Compound	Symmetry	Method	Result	experimental value
wurtzite LiBr	P63mc	r2SCAN	modulus of elasticity in shear 7.2 GPa; Young's modulus 20 GPa	LiBr (NaCl structure, Fm-3m): shear modulus = 15.02 GPa (polycrystal, 298 K, Voigt-Reuss-Hill average of single-crystal constants, from single-crystal elastic constants), Young's modulus = 37.67 GPa (polycrystal, 298 K, Voigt-Reuss-Hill average of single-crystal constants, from single-crystal elastic constants)
Ba2TaIrSe6	P-3m1	HSEsol	cell volume per atom 25.5 Å^3/atom	-